Calculated properties

1. chlorine-passivated silicon (111) surface, reaction H2(g) + Cl* → H* + HCl(g) (exchange with a surface group; the two bonds swap partners) at a surface Si atom, surface cell area 1.15 nm²: HSE06-D3(BJ)//r2SCAN+rVV10 with a ωB97M-V cluster correction (remark: not checked against measurements) E$_{ads}$ before reaction (negative = bound) -0.04 eV, overall reaction energy, from separated reactants to separated products 0.73 eV, E$_{rxn}$ with the gaseous product still adsorbed, relative to the separated reactants 0.55 eV, E$_{des}$ of the gaseous product 0.17 eV